Ga2CS (space group #122) by MPB, on r²SCAN with the gap of HSE06 => least pitch of two waveguides at 1550 nm 1466 nm